First-principles data

When the (10-12) surface of RaSc(BO3)F2 (space group P-62c) is calculated with DFT-r2SCAN (remark: perhaps lowered by a distortion), the surface energy is 0.69 J/m^2.
We ran DFT-r2SCAN on orthorhombic Ca₂Ga₂S₅ (space group Pbca) and found that its bulk modulus B is 43 GPa.